Simulation summary

We ran DFT (PBEsol) on IrSnV [F4̄3m] and found that its VRH Poisson's ratio is 0.366, its isotropic aggregate VP is 4.799 km/s, its isotropic aggregate VS is 2.208 km/s and its θD^el is 281.6 K.

When magnesium hexafluorogermanate (MgGeF₆) [Fm3̄m] is calculated with DFT (PBEsol), the VRH Poisson's ratio is 0.275, the isotropic aggregate VP is 6.583 km/s, the isotropic aggregate VS is 3.665 km/s and the θD^el is 509.3 K.